Calculated properties

Within r2SCAN meta-GGA, BaMnPF in P4/nmm is found to have a ΔEf of -2.2 eV/atom. Within r²SCAN+D4, delafossite CuTaN2 in R-3m is found to have a total magnetic moment per atom of 0.0 μB/atom.